Calculated properties

compound & case & theory & remark & shift of the highest occupied level from its position in the polar Pca2_1 film, using anion alignment [eV] & E$_{CBM}$ − E$_{CBM}$(polar Pca21 film), aligned at the anions [eV] \\
\hline
HfO$_{2}$ in the centrosymmetric, antipolar orthorhombic Pbca structure & clamped to the polar phase's (011) plane at -3% biaxial strain, in its own lowest orientation & HSE06 on r²SCAN+rVV10 geometries & not checked against measurements & -0.18 & -0.14 \\